Calculated properties

Calculations on a neutral Co-on-Ni antisite in monoclinic titanium cobalt nickel silicide (TiCo2NiSi2) [P21/m, no. 11] (24-atom cell, from the pure elements) with PET-OMat-S (machine-learned potential) yield a formation energy of 0.1 eV.
With r²SCAN, we obtain for Cd substituting for Ti in AlB2-type TiB2 [P6/mmm] (1 in 8) a substitution energy of 6.9 eV.